Simulation summary

compound; space group; system; method; remark; result
monoclinic SrSbO3; C2/m, monoclinic; -; HSE06; -; theoretical smallest direct gap 2.838 eV
tetragonal Pt3AgGa2 intermetallic; P4/mmm, tetragonal; -; PBEsol; -; energy of formation -0.43 eV per atom
C26H20N2O4Se4; C2/c; -; optB88-vdW; doubtful: it includes the strain energy of another functional's geometry; energy of formation -0.11 eV per atom
monoclinic Ti4Si3Ge; P2/m, monoclinic; +3% uniaxial deformation along [100]; WC; -; theoretical band gap 0.00 eV
CoTeI; P21/m; -; r²SCAN+rVV10; doubtful; mean electron mass 0.48 electron masses
Ti8Ru3Ag; P4/mmm; -; SCAN+rVV10; -; density of states within about 0.4 eV of the Fermi level 0.882 states/eV per atom
NiAl3; Pmmm; -0.8% biaxial strain in the (010) plane; v2-sregTM; -; "density of states within about 0.2 eV of the Fermi level 0.409 states/eV per atom; mean Fermi velocity 7.140 10⁵ m/s"
tetragonal NbNiNO; P4/nmm, tetragonal; -; PBEsol; -; lowest optical phonon at the zone centre (negative if imaginary) -278.6 cm⁻¹
hexagonal ZrTi7S8 (zirconium titanium sulfide); P-6m2, hexagonal; -; PET-MAD-S 1.6 (machine-learned potential); -; bulk modulus 121 GPa
orthorhombic HfS2 (hafnium sulfide); Pca21, orthorhombic; -; PET-OMat-S (machine-learned potential); -; volume 19.9 Å³ per atom
rhombohedral MnFe3Pb4 intermetallic; R3, rhombohedral; -; PET-OMat-S (machine-learned potential); -; "elastic constant C11 26.25 GPa; elastic constant C12 89.21 GPa; elastic constant C13 45.08 GPa; elastic constant C33 109.7 GPa; elastic constant C44 -13.38 GPa"
tetragonal Mg2SnSiN4; I-4, tetragonal; +2% uniaxial deformation along [001], cell otherwise fixed; PBEsol; -; static permittivity 9.7
orthorhombic TiSnTe4 (titanium tin telluride); Cmc21, orthorhombic; -; r²SCAN+rVV10; -; volume 30.4 Å³ per atom
Cd5HgS5Te; P3m1; at 8 GPa; HSE06; -; theoretical smallest direct gap 0.502 eV
tetragonal LuCoC2 (lutetium cobalt carbide); P4/nmm, tetragonal; -; r²SCAN+rVV10; -; density of states within about 0.2 eV of the Fermi level 0.172 states/eV per atom
triclinic C2H4FNS; P-1, triclinic; -; SevenNet-0+D3(BJ) (machine-learned potential); -; energy of formation -0.43 eV per atom
cubic PoSe3; Im-3m, cubic; biaxially strained by +2.25% in the (001) plane; HSE06; -; "density of states within about 0.2 eV of the Fermi level 0.590 states/eV per atom; mean Fermi velocity 11.96 10⁵ m/s"
tetragonal Hf5N4 (hafnium nitride); I4/m, tetragonal; -3.6% biaxial strain in (110), no Poisson relaxation; mBEEF; -; theoretical band gap 0.00 eV
orthorhombic HfTaW2Si4 (hafnium tantalum tungsten silicide); Pmmm, orthorhombic; -; PBEsol; -; theoretical band gap 0.00 eV
orthorhombic HfPtO4 (hafnium platinum oxide); Cmmm, orthorhombic; input structure: Cmmm, No. 65; rev-vdW-DF2; -; energy relative to the I41md structure -17.95 meV/atom
RhSi; C2/m; -; r2SCAN; -; mean distance from the Si site to its 13 nearest neighbours 2.695 Å
orthorhombic HfNbW2Si2 (hafnium niobium tungsten silicide); Amm2, orthorhombic; -; HSE06; -; theoretical band gap 0.00 eV
orthorhombic TiNbCo3Al3 intermetallic; Pmm2, orthorhombic; at the lattice parameters of TiNbRu3Al3; PBEsol; -; net moment 0.09 μB per atom
trigonal GeSi5; P-3m1, trigonal; -2% uniaxial deformation along [0001]; CHGNet 0.3.0 (machine-learned potential); -; lowest optical phonon at the zone centre (negative if imaginary) 39.14 cm⁻¹